Computed values

| crystal | symmetry | system | functional | remark | result |
|---|---|---|---|---|---|
| BaSrNbPbO6 | Pmmm | - | DFT-LDA | - | density of states N(E) averaged over approximately E_F ± 0.2 eV 0.061 states/eV per atom |
| ZrFeAuIn | P4mm | - | DFT-LDA | - | density of states N(E) averaged over approximately E_F ± 0.2 eV 0.585 states/eV per atom; average Fermi velocity 3.418 10⁵ m/s; spin polarization near E_F -3.26 %; largest single-site spin moment (m_max) 1.415 μB |
| Al3Te2S | I4/mmm | 3 GPa | r2SCAN meta-GGA | - | a 3.960 Å; unit cell dimension c 16.55 Å; volumetric mass density 4.711 g/cc; mean NN distance 2.615 Å; mean Al-site bond distance (CN = 6) 2.793 Å |
| ordered W0.25Mo0.75Se2 | P-6m2 | +1% strain along [1-100], no Poisson relaxation | PET-MAD-S 1.6+D3(BJ) (machine-learned potential) | - | ΔE vs. the undeformed cell 1.081 meV per atom; tension-positive uniaxial stress 1.639 GPa |
| aluminium niobate | P2/c | - | SevenNet-l3i5 (machine-learned potential) | - | heat of formation -2.73 eV per atom |
| Y3Si6N11 | P4bm | -1.5% biaxial strain in the (110) plane | GFN1-xTB (tight binding) | doubtful | direction-averaged hole mass m_h (harmonic mean) 4.245 m0 |
| Ta2N2PCl | Pc | biaxially strained by +1% in the (010) plane | DFT (PBE) | - | volume 14.7 Å3/atom |
| InSbTe3 | - | two-dimensional structure, at the lattice parameters of BiSbTe3 | DFT (PBE) | doubtful | VBM depth below vacuum 5.03 eV |
| ordered Hf0.5Zr0.5O2 | P-4m2 | biaxially strained by +1.5% in the (001) plane | DFT-LDA | - | computed E_g (direct) 3.944 eV |
| Ca2ZrPbO6 | P4/mmm | - | DFT-LDA | - | bulk modulus B_0 161 GPa |
| CoNi2Si6 | Immm | - | r2SCAN meta-GGA | - | density of states N(E) averaged over approximately E_F ± 0.2 eV 0.126 states/eV per atom |
| ordered Ge0.75Si0.25 | R3m | - | optB86b-vdW | - | computed E_g (direct) 0.285 eV |